Computed values

compound; symmetry; functional; remark; result
TiCuAuAl; F-43m; r²SCAN; -; bulk modulus 153 GPa
tetragonal La6SnBi; P4/mmm, #123; r²SCAN; -; "11 component of the elastic stiffness tensor in Voigt notation 67.0 GPa; 12 component of the elastic stiffness tensor in Voigt notation 33.6 GPa; 13 component of the elastic stiffness tensor in Voigt notation 33.9 GPa; 33 component of the elastic stiffness tensor in Voigt notation 66.7 GPa; 44 component of the elastic stiffness tensor in Voigt notation 30.0 GPa; 66 component of the elastic stiffness tensor in Voigt notation 29.9 GPa"
rhombohedral Y3Ag4AsS8; R-3m, #166; r2SCAN shifted to the HSE06 gap; -; "ordinary-ray index of refraction at a wavelength of 589 nm 3.76; c-axis refractive index at 589 nm 3.30"
orthorhombic Fe3Co; Cmmm, #65; r²SCAN; -; "nearest-neighbour Fe–Co distance 2.45 Å; smallest iron–iron separation d_min 2.47 Å"
Rb3SmV2O8; P-3m1; r²SCAN; 4f levels left out; "energy above the hull (EAH) 0.0 meV per atom; ρ 4.21 g cm⁻³"
monoclinic Cs6AuBr2Cl3; C2/m, #12; r2SCAN+rVV10; -; electron band mass 0.89 m_e
monoclinic Ba2GdTaO6 (barium gadolinium tantalum oxide); C2/m, #12; r2SCAN with spin–orbit coupling; -; spin-only magnetisation 0.53 T
WCoSi; Pnma; r²SCAN; -; E_form -0.30 eV/atom
monoclinic Ni3Ti(PO4)4; Pm, #6; r2SCAN+U; -; "bulk-to-shear modulus ratio 1.18; longitudinal sound velocity 6.03 km/s; transverse speed of sound 3.81 km/s; vm 4.19 km/s; Debye temperature 562 K; amorphous limit of the lattice thermal conductivity 1.5 W m-1 K-1"
monoclinic Ba4SrAg2; P21/m, #11; r²SCAN; -; net spin moment 0.08 μ_B/atom
monoclinic Tl3MnAl2Te6; C2/m, #12; r2SCAN+rVV10; -; "magnetic polarization J 0.15 T; spin polarisation P(EF) 79 %"
hexagonal barium zirconium selenide; -; r2SCAN+rVV10; -; "solar absorptance at zero transmittance 71 %; VLT (10 nm film) 52 %; hyperbolic window width 0.00 eV; average interband dielectric loss factor ε″ over the 800–2500 nm band 6.0"
rhombohedral Ag2Cr3TaS8; R-3m, #166; r²SCAN; -; "bulk-to-shear modulus ratio 3.04; longitudinal sound velocity 4.99 km/s; transverse speed of sound 2.38 km/s; vm 2.68 km/s; Debye temperature 298 K; amorphous limit of the lattice thermal conductivity 0.75 W m-1 K-1"
monoclinic Ca2ScCrO6; P21/c, #14; r2SCAN+U; -; "Curie temperature TC 51 K; molecular-field ordering temperature 67 K; Curie-Weiss temperature θCW 67 K; spin wave (SW) bandwidth WSW 58 meV; stiffness constant D in the magnon dispersion E = Dq² 155 meV Å²; exchange stiffness A 0.55 pJ/m"
monoclinic Ca2Ir2P; C2/c, #15; r²SCAN; -; "modulus of rigidity 39.9 GPa; modulus of elasticity in tension 106 GPa; Poisson ratio 0.33; ρ 8.32 g cm⁻³; bulk modulus 96.0 GPa; universal anisotropy index A^U 0.63"
orthorhombic CaBiAlO4; Cmcm, #63; r²SCAN; -; "mh* (∥ c) 0.35 m_e; hole effective mass along the b axis 1.5 m_e; hole mass along the a-axis 5.8 m_e"